Compound & System & Theory & Remark & Result \\
\hline
surface reaction cyclo[CCHCH(O)CHCH](ads) → cyclo[CCCH(O)CHCH](ads) + H(ads) on Mo(321) & - & rev-vdW-DF2 & this method missed its lab check & activation barrier relative to the adsorbed reactant 0.32 eV \\
breakdown of SiF2(CH3)2 already adsorbed on ruthenium (0001) into SiF2CH3* and CH3* & - & RPBE//rev-vdW-DF2 & the reactant is unbound in this method, so this means little & activation barrier relative to the adsorbed reactant 1.46 eV \\
NCCN_ad → 2 CN_ad on Rh(211) & - & optB88-vdW//rev-vdW-DF2 & the same calculation in rev-vdW-DF2 missed its lab check & activation barrier relative to the adsorbed reactant 0.26 eV \\
reaction Ti(NH3)CpCl3* → Ti(HCl)(NH2)CpCl2* on N/Ti-terminated TiN(100) & - & rev-vdW-DF2 & this method missed its lab check; probably too high; only an estimate, as no saddle converged & activation barrier relative to the adsorbed reactant 2.93 eV \\
the reaction Co(acac)2* → Co(acac)* + acac* on Si-terminated CoSi2(111) & acac: acetylacetonate & optB88-vdW//rev-vdW-DF2 & the same calculation in rev-vdW-DF2 missed its lab check; DFT didn't follow the whole path & activation barrier relative to the adsorbed reactant 0.65 eV; ETS relative to the gas-phase reactant -1.34 eV \\
the reaction Ru(Me-amd)2(CO)* → Ru(Me-amd)2* + CO* on Ru/Si-terminated CsCl-type RuSi(110) & Me-amd: N,N'-dimethylacetamidinate & r²SCAN+rVV10//rev-vdW-DF2 & the same calculation in rev-vdW-DF2 missed its lab check & activation barrier relative to the adsorbed reactant 1.33 eV \\
SiHCl2(ads) → SiHCl(ads) + Cl(ads) on the Ir(111) surface & - & optB88-vdW//rev-vdW-DF2 & the same calculation in rev-vdW-DF2 missed its lab check & activation barrier relative to the adsorbed reactant 0.37 eV \\
CH3NH* → CH2NH* + H* on Al/Sc-terminated Al3Sc(111) & - & rev-vdW-DF2 & this method missed its lab check & activation barrier relative to the adsorbed reactant 0.92 eV \\
elementary step *CHNH → *HCN + *H on tetragonal-phase MoSi2(110) with mixed Mo/Si termination & - & RPBE//rev-vdW-DF2 & - & activation barrier relative to the adsorbed reactant 1.32 eV \\
decomposition of surface-bound CHNH2 to surface-bound NH2 and CH on silicon-terminated C54-TiSi2(111) & - & RPBE//rev-vdW-DF2 & - & activation barrier relative to the adsorbed reactant 1.13 eV \\